Computed values

With rev-vdW-DF2, we obtain for the step in which adsorbed CH3CH and adsorbed O react to give adsorbed CH3C and adsorbed OH on Ru(0001) (remark: this method missed its lab check) an E_a relative to separately adsorbed reactants of 1.58 eV.

Calculations on the step in which adsorbed CHC(O)CC(C)O and adsorbed O react to give adsorbed CC(O)CC(C)O and adsorbed OH on Mo(321) with optB88-vdW//rev-vdW-DF2 (remark: the same calculation in rev-vdW-DF2 missed its lab check) yield an E_a relative to separately adsorbed reactants of 1.70 eV.